DFT results

C13H17BrN2O in P21
functional: r2SCAN+rVV10
H–N nearest-neighbor distance: 1.02 angstrom
C–H nearest-neighbor distance: 1.08 angstrom
C–N nearest-neighbor distance: 1.31 angstrom
C–O nearest-neighbor distance: 1.37 angstrom
minimum C–C interatomic distance: 1.39 angstrom
H–Br nearest-neighbor distance: 2.20 angstrom

intermetallic HfRhPt6 in P4/mmm
functional: DFT (r2SCAN)
optical reflectivity R at 450 nm: 63 %
optical reflectivity R at 550 nm: 63 %
optical reflectivity R at 633 nm: 59 %
optical reflectivity R at 650 nm: 58 %

C26H20N2O8 in P-1
functional: r2SCAN+rVV10
C 2p orbital occupancy per atom: 2.7
centroid of the occupied C 2p PDOS (E_VBM = 0): -4.54 eV
H 1s orbital occupancy per atom: 0.7
centroid of the occupied H 1s PDOS (E_VBM = 0): -5.69 eV
O 2p orbital occupancy per atom: 4.7
centroid of the occupied O 2p PDOS (E_VBM = 0): -3.44 eV

K2PtNp3O12 (potassium platinum neptunium oxide) in R-3m
functional: DFT (r2SCAN)
in-plane (ab) electron effective mass: 3.1 mₑ
me* along c: 1.4 mₑ

Co2PdPtGe2 in P4mm
functional: DFT (r2SCAN)
absolute local spin moment on Co including SOC: 1.20 μB

NbNi9As2 (niobium nickel arsenide) in P4/mmm
functional: DFT (r2SCAN)
interband part of Im ε(ω) at a photon energy of 0.5 eV: 56
interband part of Im ε(ω) at a photon energy of 0.75 eV: 43
interband part of Im ε(ω) at a photon energy of 1 eV: 41
interband part of Im ε(ω) at a photon energy of 1.25 eV: 53
interband part of Im ε(ω) at a photon energy of 1.5 eV: 50
interband part of Im ε(ω) at a photon energy of 2 eV: 26

La8NiAl2 in C2/m
functional: DFT (r2SCAN)
average volume per atom: 30.0 Å^3/atom

intermetallic NbWIr2 in Pmmm
functional: DFT (r2SCAN)
mean Nb Bader volume: 12.2 Å³
mean W Bader volume: 13.6 Å³
mean Ir Bader volume: 17.8 Å³

CsO3 (caesium ozonide) in P21/c
functional: DFT (r2SCAN)
calculated bandgap: 1.65 eV

Sr2Ag4SbAs3 in P-4m2
functional: DFT (r2SCAN)
remark: metallic, and in good metals electrons carry most of the heat
Pugh ratio (K/G): 4.40
longitudinal sound velocity vL: 3.51 km/s
speed of sound (transverse waves): 1.46 km/s
mean sound velocity vm: 1.66 km/s
θD: 173 K
minimum lattice thermal conductivity κ_min: 0.44 W/mK

intermetallic Y3Zn3Al8 in Immm
functional: DFT (r2SCAN)
average QTAIM charge of Y: 1.50 e
average QTAIM charge of Zn: -0.99 e
average QTAIM charge of Al: -0.19 e

Rb3KNa2Br6 in C2/m
functional: r2SCAN+rVV10
mean Rb Bader volume: 28.9 Å³
mean K Bader volume: 21.1 Å³
mean Na Bader volume: 10.5 Å³
mean Br Bader volume: 46.5 Å³

GaTi4Te8 (gallium titanium telluride) in F-43m
functional: r2SCAN+rVV10
Ti quadrupolar coupling magnitude: 15.8 MHz
highest ν_NQR(Ti): 3.21 MHz

VN3S2Cl2 in P-1
functional: hybrid DFT (HSE06)
calculated bandgap: 1.57 eV

intermetallic La2Y in R-3m
functional: DFT (r2SCAN)
absorption cross section per particle volume (C_abs/V) for a small sphere immersed in water, 400 to 700 nm: 17 μm²/μm³
absorption cross section per particle volume (C_abs/V) for a small sphere immersed in water, 700 to 1350 nm: 3.8 μm²/μm³

UFe4Al8 in I4/mmm
functional: DFT (r2SCAN)
minimum Fe–Fe interatomic distance: 2.49 angstrom
Fe–Al nearest-neighbor distance: 2.53 angstrom
U–Al nearest-neighbor distance: 3.02 angstrom